Computed values

Crystal, Symmetry, Case, Functional, Remark, Result
Lu₄ScAl₅, "P4/mmm, #123", -, PET-OMat-S (machine-learned potential), -, shear modulus (Hill average) 31.38 GPa; Young's modulus (Hill average) 81.75 GPa; elastic constant C11 80.19 GPa; elastic constant C12 64.47 GPa; elastic constant C13 64.95 GPa; elastic constant C33 73.79 GPa
Li₅SbO₄, "C2/m, #12", -, TM, doubtful: it includes the strain energy of another functional's geometry, energy of formation -1.7 eV/atom
Zr₃S₂Se₂Te₂, "P3m1, #156", "P3m1 configuration, 18% heteroatomic pairs", r²SCAN+D3(BJ), -, volume 27 Å³/atom
In₂GaP₃, "P4̄m2, #115", -, HSE06, -, density 4.553 g/cm³; mean distance to the nearest neighbour 2.472 Å; lattice constant a 4.062 Å; lattice constant c 17.34 Å; mean distance from the P site to its 4 nearest neighbours 2.494 Å